[r2SCAN] Br5Fr2MoO (I4mm): lowest optical phonon at the zone centre (negative if imaginary) = 13.87 cm⁻¹
[r2SCAN] manganese diboride (P63/mmc) (remark: without LO-TO splitting): highest zone-center phonon frequency = 982 cm⁻¹